Formula & Symmetry & Functional & Density [g/cm³] & Energy above competing phases [meV/atom] & Cohesive energy [eV/atom] \\
\hline
NbCo2CdP3 & Pm, monoclinic & r2SCAN+rVV10 & 6.62 & 260 & 4.47 \\